{"compound": "NbSrO3", "space_group": "R-3c, no. 167", "method": "HISS", "remark": "doubtful: it includes the strain energy of another functional's geometry", "energy relative to the I4/mcm structure [meV/atom]": 0.64}
{"compound": "In2Rh", "space_group": "P4/mmm, no. 123", "method": "RPA@r2SCAN", "remark": "doubtful: it includes the strain energy of another functional's geometry", "energy relative to the I4/mcm structure [meV/atom]": 34.82}